First-principles data

Crystal	Symmetry	Case	Functional	Formation energy [eV]
In3Ga2N5	#44	neutral In-on-Ga antisite defect (In_{Ga}), vs. pure elements, 30 atoms/cell	PET-OMAD-S+D3(BJ) (machine-learned potential)	1.2